Simulation summary

[r²SCAN] amorphous InGaZnO4 slab, bare before O was replaced by 2 F at 7.7 per nm², recoil ejection of InF from the surface, kick along the outward normal to the group InF as a whole with ligands that it shared with its neighbours, which has 2 In-O, 3 In-F and 1 F-Zn bonds to the surface and whose In lies 1.78 Å below the highest atom, 1.16 nm² cell at 0 K (remark: a learned potential made the glass): average In-O bond length to the surface before the kick = 2.14 angstrom, average In-F bond length to the surface before the kick = 2.20 angstrom, F–Zn distance (bond to the surface, before recoil) = 2.05 angstrom, intragroup In-F bond length before the kick = 2.06 angstrom, initial net Bader charge of the group = 1.36 e, Bader charge on the kicked In atom before the kick = 2.09 e